{"formula": "lone Mg adatom at a square-microfaceted A step on Pt(111)", "xc": "r2SCAN+rVV10", "remark": "the slab's magnetism may be an artefact", "step attachment energy at the ascending step edge, relative to the terrace (negative if bound to the step) [eV]": -0.960}
{"formula": "Ni2Al3", "sg": "No. 164", "case": "vacancy-mediated migration of Ir, on the Al sublattice, in a pair with one Al vacancy", "xc": "r2SCAN meta-GGA", "remark": "this method missed its lab check", "activation energy of diffusion at a fixed vacancy concentration [eV]": 1.18}
{"formula": "Ni3Si", "sg": "No. 221", "case": "In hopping between interstitial positions", "xc": "PBEsol on r2SCAN geometries", "remark": "not checked against measurements; a lower, disordered structure isn't counted", "Em (3D) [eV]": 2.06, "dissolution energy of In at the rate-limiting saddle point (reference: bulk indium) [eV]": 7.15}
{"formula": "reduced-density amorphous InGaZnO4 (ρ = 4.75 g cm⁻³)", "case": "Zn atom (bonded to 3 O; 2.43 Å from the defect) at two interstitial H from a split H2 (charge 0; as one H on metal and a hydroxyl; the metals nearest to either H are In at 1.7 Å, Zn at 2.4 Å, Zn at 2.4 Å, In at 2.8 Å and Zn at 3.4 Å)", "xc": "LAK on r2SCAN geometries", "remark": "such values missed their lab check; a learned potential made the glass; the structure isn't a minimum in HSE06", "⁶⁷Zn C_Q [MHz]": -50.2}
{"formula": "HCl* → Cl* + H* on Si-terminated IrSi(011) (b < a < c setting) with 12.7 F/nm² preadsorbed", "case": "in-plane cell area 1.57 nm²", "xc": "RPBE//rev-vdW-DF2", "remark": "the layer has a lower arrangement that the search missed; the surface itself rearranges; counts from the reactant's rearranged layer; the search may have missed a lower arrangement of the layer; may include a further rebuilding of the surface; the layer is metastable; only an estimate, as no saddle converged", "TS energy shift, covered minus clean surface, gas-referenced [eV]": 0.46}
{"formula": "an extra Ru atom in amorphous Ge2As3Se5", "case": "charge 0, mean over cells", "xc": "HSE06 on r2SCAN geometries", "remark": "not checked against measurements; a learned potential made the glass; the guest binds to a flaw of the glass in some cells; the glass settles at the lowest site, which raises the barrier; a lower path may be missing", "activation barrier for moving 10 Å from the ground-state site [eV]": 2.53}
{"formula": "HBr/α-Al2O3(1-102) adsorption system (8.2 molecules nm⁻², initially clean surface)", "case": "surface area of 1.22 nm² per cell", "xc": "RPBE//r2SCAN+rVV10", "remark": "a rebuilt layer, which a real surface needn't reach", "ΔE_vac vs. the unmodified surface (referenced to the potential deep in the slab) [eV]": 2.80}
{"formula": "layer of atomic H on the Pd(111) surface", "case": "θ_H = 10.1 atoms/nm²", "xc": "BEEF-vdW on rescaled rev-vdW-DF2 geometries", "remark": "the same calculation in rev-vdW-DF2 missed its lab check on pure metals", "integral adsorption energy per H atom relative to ½ H2(g), negative if exothermic [eV]": -0.31}
{"formula": "bare monoclinic ZrO2(-111)", "case": "ordered monolayer of the phosphonic acid C11H26NO3P (R-PO(OH)2 → RPO3H* + H*, R = 11-aminoundecyl, H* on a surface anion)", "xc": "BEEF-vdW on rev-vdW-DF2 geometries", "remark": "not checked against measurements; a small difference, which magnifies errors; at one density or more, a proton has passed between the heads, so the equation gives their average form; at one density or more, protons moved, so the layer isn't quite the equation's product", "reaction energy per additional molecule as coverage goes from 2.25 to 4.51 nm⁻² (negative if favourable) [eV]": -1.6}
{"formula": "Nb on W's site beside P on S's site in free-standing monolayer 2H-WS2", "xc": "HSE06 hybrid DFT", "remark": "such sites, shapes and spins missed their lab check", "Bader net charge on niobium in charge state 0 [e]": 1.66, "nearest-neighbor distance of the P atom (to W) in the 0 charge state [Å]": 2.36, "Bader net charge on phosphorus in charge state 0 [e]": -0.57, "total magnetic moment (spin only) in charge state -1 [μB]": 1, "nearest-neighbor distance of the Nb atom (to S) in the -1 charge state [Å]": 2.44, "Bader net charge on niobium in charge state -1 [e]": 1.63}
{"formula": "protonolysis reaction SiHCl2I(g) + HI(g) → SiHClI2(g) + HCl(g)", "xc": "PW6B95-D3(BJ)//ωB97X-D3(BJ)", "ΔH of reaction at 298 K [kJ mol⁻¹]": 14.7}
{"formula": "bare Cu(100) substrate", "case": "ordered monolayer of the sulfonic acid C10H5F17O3S (R-SO3H → RSO3* + ½ H2, R = 1H,1H,2H,2H-perfluorodecyl), surface density 3.16 molecules per nm², 1 in each cell", "xc": "optB88-vdW on rev-vdW-DF2 geometries", "remark": "not checked against measurements; noisy by about 0.05 eV", "Φ_bare [eV]": 4.85}
{"formula": "bare RuO2(110)", "case": "ordered monolayer of C6H6O (R-OH → RO* + H*, R = phenyl, H* on a surface anion), 3.4 molecules per nm², 2 per cell", "xc": "BEEF-vdW on rev-vdW-DF2 geometries", "remark": "not checked against measurements; r2SCAN+rVV10's magnetism here may be an artefact", "Φ_bare [eV]": 5.79}
{"formula": "adsorbate-free Ir(111)", "case": "surface Ir atom (bonded to 9 Ir, and to Cl and W of the adsorbate; 0.1 Å above the adsorbate-free surface's top heavy atom; one of 2 alike) beside intact adsorbed WCl5, adsorbed at a surface density of 0.98 × 10¹⁴ per cm²", "xc": "r2SCAN ΔSCF on r2SCAN+rVV10 geometries", "remark": "its lab check passed, but had no case like this", "binding energy of the Ir 4f7/2 photoemission line (zero at the Fermi level, calibrated using one measured line) [eV]": 60.61, "Ir 4f7/2 binding energy shift relative to the substrate peak [eV]": -0.20, "initial-state term of ΔEB(Ir 4f7/2) relative to the substrate line [eV]": -0.36, "final-state relaxation term in BE(Ir 4f7/2) − BE(substrate Ir 4f7/2) [eV]": 0.16}
{"formula": "HfN", "sg": "No. 225", "case": "Mg_{i} defect", "xc": "RPBE on r2SCAN geometries", "remark": "not checked against measurements", "dissolution energy of Mg, referenced to bulk Mg [eV]": 9.52}
{"formula": "Pd2Si", "sg": "No. 189", "case": "vacancy-mediated migration of K, on the Pd sublattice, in a pair with one Pd vacancy", "xc": "r2SCAN meta-GGA", "QTAIM (Bader) net atomic charge of K at the saddle point [e]": 0.66, "local magnetic moment on K in the transition state [μB]": 0, "saddle-point relaxation volume [Å³]": 17.3, "shortest K-Pd interatomic distance at the saddle point [Å]": 2.80, "shortest K-Si interatomic distance at the saddle point [Å]": 3.05}
{"formula": "near-interfacial nitrogen vacancy in the Al2SiO5/GaN(0001) system", "case": "3.5 Å inside GaN from its N-polar (000-1) interface with Al2SiO5 (interface 2), bonded to 4 Ga", "xc": "r2SCAN meta-GGA", "remark": "one site in one model; not converged with the cell's size; an unsure charge correction; the same calculation in HSE06 missed its lab check", "thermodynamic charge transition level ε(+3/+1) referenced to the GaN valence band maximum [eV]": 0.75}
{"formula": "(101)-oriented alpha-cristobalite SiO2 with a silanol number of 4.9 OH/nm2 (all single silanols)", "case": "reaction O-Ga(NMe2)2* + NH3 → O-Ga(NH2)(NMe2)* + HNMe2 (co-reactant's ligand exchange; following O-H* + Ga(NMe2)3 → O-Ga(NMe2)2* + HNMe2; the grafted Ga is bonded to one O and one OH of the surface), in-plane supercell area of 1.63 nm²", "xc": "HSE06-D3(BJ)//r2SCAN+rVV10", "remark": "r2SCAN+rVV10 missed its lab check on barriers; a barrierless path may exist; a higher saddle may lie on the way; the saddle covers only a later part of the step", "activation energy Ea measured from the adsorbed state [eV]": 0.15, "ΔETS (vs. separated reactants) [eV]": -0.73}
{"formula": "substitutional chlorine impurity (Cl_O) in amorphous In-Ga-Zn-O of composition In:Ga:Zn = 4:2:3", "case": "O site coordinated by one Ga (1.82 Å), two Zn (1.97, 2.02 Å) and one In (2.26 Å) in the pristine host", "xc": "r2SCAN meta-GGA", "remark": "a learned potential made the glass; not checked against measurements; one site in one model; includes a lasting rearrangement of the glass", "Fermi level, counted upwards from the conduction band minimum, at which the ion takes two electrons and parts into a neutral O vacancy and a distant ion (charge +1) [eV]": 0.43}
{"formula": "H_i in a-In-Si-Zn-O (In:Si:Zn = 3:1:2)", "case": "defect charge 0, H bridging two Zn at 1.64 and 1.77 Å, H to nearest O 2.30 Å", "xc": "r2SCAN meta-GGA", "remark": "a learned potential made the glass", "net Bader charge of H [e]": -0.28}
{"formula": "amorphous phase of In-Ga-Zn-O with 3:2:1 cation stoichiometry", "case": "O atom (of a hydroxyl; neighbours Ga at 1.90 Å (which has 5 O), Zn at 1.95 Å (4 O), In at 2.65 Å (6 O); H at 1.002 Å; 1.0 Å from the defect) at interstitial H (charge -1; as a hydroxyl; nearest metals Ga at 2.4 Å, Ga at 2.5 Å, Zn at 2.5 Å, In at 2.7 Å and In at 2.7 Å)", "xc": "r2SCAN ΔSCF", "remark": "a learned potential made the glass; it may ionize in a larger cell; metals trap two of the electrons, and in HSE06 such forms are almost never as stable as charge +1; without the cell's charged background, about 0.2 eV higher per unit of positive charge", "O 1s core-level binding energy shift relative to the O average in the defect-free film [eV]": 0.46}
{"formula": "polar orthorhombic (Pca21) Hf0.5Zr0.5O2 with Ag on 6.25% of the cation sites and compensating vacancies on 4.69% of the O sites", "case": "stress-free, one quasi-random Hf15Zr15Ag2O61 cell", "xc": "r2SCAN+rVV10", "remark": "not checked against measurements", "bulk modulus (Voigt–Reuss–Hill average) [GPa]": 199, "Hill shear modulus, GH [GPa]": 86}
{"formula": "α-quartz GeO2", "case": "V_{O}–F_{O} center, charge -1, atom: F with 2 Ge at 2.05 to 2.07 Å and 2 O at 2.65 to 2.66 Å, part of the defect", "xc": "r2SCAN meta-GGA", "remark": "the vacancy's electrons may be shared out unevenly", "net Bader charge on F in the ground state [e]": -0.81}
{"formula": "the second transition state in the aqueous cleavage of the Si-O bond of Si(CH3)2(OH)-OSi(OH)3 (a cluster model of a low-k organosilicate) by F⁻", "case": "3 further explicit waters, etchant at 1 mol/L, associative path; at this point: Si-O breaks", "xc": "B3LYP-D4/C-PCM", "Si–O distance to the leaving group [Å]": 2.283, "modulus of the imaginary frequency ωi [cm-1]": 103}